With HSE06, we obtain for the C interstitial near the SiO<sub>2</sub>/4H-SiC(11-20) interface (0.9 Å into the amorphous SiO2 from interface 1, bonded to 1 C + 2 Si at charge +2, bonded to 1 C + 2 Si at charge -2) (remark: one site in one model; includes a wider rearrangement of the stack; the defect moves or rebonds away from this site; not converged with the cell's size; this method missed its lab check) a vertical level above valence band of 4H-SiC (charge -1 to -2) of 3.35 eV, a relaxation energy after the vertical transition (charge -1 to -2) of 0.46 eV, a vertical level above valence band of 4H-SiC (charge -2 to -1) of 2.35 eV, a relaxation energy after the vertical transition (charge -2 to -1) of 0.54 eV and a mass-weighted displacement ΔQ between the charge states (-1/-2) of 1.2 amu^½ Å.